{"compound": "CrTi2ZrN4", "space_group": "I4/mmm", "system": "neutral Cr vacancy, 32-atom cell", "method": "MGGAC", "DOS near EF (about ±0.4 eV) [states/eV per atom]": 0.321, "near-EF spin polarization [%]": 3.15, "net μ_spin per cell [Bohr magnetons]": 8.299, "largest local magnetic moment (spin contribution) [Bohr magnetons]": 2.692}
{"compound": "ordered YOBr0.5I0.5", "space_group": "P4mm", "system": "2D form, 1 layer", "method": "r2SCAN+D3(BJ)", "CBM depth below vacuum [eV]": 2.48}
{"compound": "NaLaSe2", "space_group": "R-3m", "method": "sX-LDA", "calculated band gap [eV]": 2.47}
{"compound": "Ni2Ag2In5Bi", "space_group": "P3m1", "method": "SevenNet-0 (machine-learned potential)", "volume [A^3/atom]": 21.8}
{"compound": "inverse trirutile Cr2WO6", "space_group": "P42/mnm", "system": "neutral W-on-Cr antisite, 36-atom cell", "method": "HSE06", "remark": "not the ground state", "calculated widest DOS gap near the Fermi level EF [eV]": 0.595, "calculated E_gap (HOMO-LUMO) [eV]": 0.595, "net μ_spin per cell [Bohr magnetons]": 20, "largest local magnetic moment (spin contribution) [Bohr magnetons]": 2.612}
{"compound": "SrNiRuGe2", "space_group": "F222", "method": "r²SCAN", "density ρ [g/cm3]": 7.029, "⟨dNN⟩ [Å]": 2.573, "mean nearest-neighbour (NN) distance of ruthenium for a coordination number of 4 [Å]": 2.401, "mean nearest-neighbour (NN) distance of nickel for a coordination number of 4 [Å]": 2.401}
{"compound": "NbS3-I", "space_group": "P-1", "system": "Si substituting for S (site 4 of 6), 1 in 24", "method": "r2SCAN+SOC", "remark": "doubtful: it includes the strain energy of another functional's geometry", "energy of substitution [eV]": 2.84}
{"compound": "AgCoCl3", "space_group": "Cmc2_1", "method": "r2SCAN+D3(BJ)", "remark": "not the ground state", "E_f [eV per atom]": -0.86}
{"compound": "TaNbC", "space_group": "P3m1", "system": "V substituting for Nb, 25% V", "method": "MVS", "DOS near EF (about ±0.4 eV) [states/eV per atom]": 0.313}
{"compound": "MnNiN2", "space_group": "I-42d", "system": "(110) surface, 6.0 Å film", "method": "HSEsol", "DOS near EF (about ±0.2 eV) [states/eV per atom]": 0.190}
{"compound": "CuIn2AsTe2", "space_group": "I-4m2", "system": "(100) surface, 4.4 Å film", "method": "HSE12", "calculated band gap [eV]": 1.47}
{"compound": "Ti5TaCo6", "system": "(010)-oriented slab, about 12 Å thick ({110} on the underlying cubic axes), with Ir for the outermost Co", "method": "PBEsol", "⟨dNN⟩ [Å]": 2.552, "thickness excluding van der Waals radii [Å]": 11.01, "nearest-neighbour distance from a substitution site to the rest of the slab [Å]": 2.541}
{"compound": "SrSc4Ni5", "space_group": "P4/mmm", "method": "HSE12", "calculated band gap [eV]": 0.00}
{"compound": "rock-salt mercury sulfide", "method": "r2SCAN+rVV10", "DOS near EF (about ±0.4 eV) [states/eV per atom]": 0.379}
{"compound": "LuF3 (lutetium fluoride)", "space_group": "Pm-3m", "system": "neutral F-site vacancy, 32-atom cell", "method": "N12", "calculated widest DOS gap near the Fermi level EF [eV]": 5.927, "calculated E_gap (HOMO-LUMO) [eV]": 0.000}
{"compound": "AuCu2Sn3", "space_group": "P-3m1", "system": "Ge substituting for Sn (site 2 of 3), 1 in 18", "method": "PET-OMat-S (machine-learned potential)", "energy of substitution [eV]": 0.39}
{"compound": "RbTlZn2Sb2", "space_group": "P-3m1", "system": "neutral Zn-site vacancy, 24-atom cell", "method": "r²SCAN", "remark": "doubtful: the moment doesn't fit the electron count, so bands are partly filled on this k-mesh", "net μ_spin per cell [Bohr magnetons]": 1.379, "largest local magnetic moment (spin contribution) [Bohr magnetons]": 0.135}
{"compound": "RuRh2Co2", "space_group": "P3m1", "system": "Au replacing Co (next to 9 Co and 3 Rh), 25% Au", "method": "PBEsol", "DOS near EF (about ±0.4 eV) [states/eV per atom]": 1.239, "near-EF spin polarization [%]": -8.89, "net μ_spin per cell [Bohr magnetons]": 4.87, "largest local magnetic moment (spin contribution) [Bohr magnetons]": 1.763}
{"compound": "ordered Mg0.4Cd0.6S0.6Te0.4", "space_group": "R3m", "system": "(11-20)-oriented surface, 6.4 Å film", "method": "r²SCAN", "ionisation energy [eV]": 5.78}
{"compound": "Tl5F3Br2", "space_group": "C2/m", "method": "PET-MAD-S 1.6 (machine-learned potential)", "VRH shear modulus G [GPa]": 4.21, "Hill-averaged Young's modulus [GPa]": 11.11, "Voigt-Reuss-Hill Poisson ratio ν_VRH": 0.318, "speed of sound (longitudinal, polycrystalline) [km/s]": 1.488, "S-wave velocity of the polycrystalline material [km/s]": 0.768, "elastic-constant Debye temperature TD [K]": 83.52}
{"compound": "ordered Hg0.5Zn0.5S", "space_group": "Pmc2_1", "method": "HSEsol", "calculated lowest direct bandgap [eV]": 1.498, "harmonic mean of the directional hole effective masses [m0]": 0.350}
{"compound": "Au5Cu", "system": "(010) film, about 8 Å thick ({11-20} on the underlying hexagonal axes)", "method": "HISS", "work function [eV]": 4.91}
{"compound": "MoCoSi", "space_group": "F-43m", "method": "LDA", "net magnetization [Bohr magnetons per atom]": 0.00}
{"compound": "rutile vanadium dioxide", "method": "PBEsol", "net magnetization [Bohr magnetons per atom]": 0.33}
{"compound": "Cu3Au-type PdCu3", "system": "Ru replacing Cu, 1 in 24", "method": "PBEsol", "remark": "doubtful", "net μ_spin per cell [Bohr magnetons]": 0.796}
{"compound": "WN2 (tungsten dinitride)", "space_group": "P6_422", "system": "(10-11)-oriented surface, 15.8 Å film", "method": "r²SCAN", "ionisation energy [eV]": 5.36}
{"compound": "Ru4Pt3", "space_group": "I4/mmm", "system": "neutral Ru-on-Pt antisite (next to 8 Pt and 4 Ru), 35-atom cell, Ru-rich", "method": "PBEsol", "formation energy [eV]": 0.34}
{"compound": "ZrBr2 (zirconium dibromide)", "space_group": "R-3", "method": "PET-MAD-S 1.6 (machine-learned potential)", "E_f [eV per atom]": -1.55, "lab value": "ZrBr2 (phase not stated): formation enthalpy = -96.7 kcal/mol (298 K)"}
{"compound": "Sc10Ge4N3", "space_group": "I4/mmm", "method": "r²SCAN", "unit-cell edge length a [Å]": 4.313, "c lattice constant [Å]": 31.46}
{"compound": "Cs2Sb2Al2O7", "space_group": "P-3m1", "system": "(10-10)-oriented surface, 9.9 Å film", "method": "HSE06", "calculated lowest direct bandgap [eV]": 2.130}
{"compound": "Cu2MoSe4", "space_group": "P-42m", "system": "sheet, 1 layer", "method": "r2SCAN+rVV10", "⟨dNN⟩ [Å]": 2.374, "thickness excluding van der Waals radii [Å]": 2.808, "unit-cell edge length a [Å]": 5.512}
{"compound": "NdP", "space_group": "Fm-3m", "system": "(001) surface, 5.8 Å film", "method": "PET-OMat-S (machine-learned potential)", "γ_surf [J/m²]": 0.64}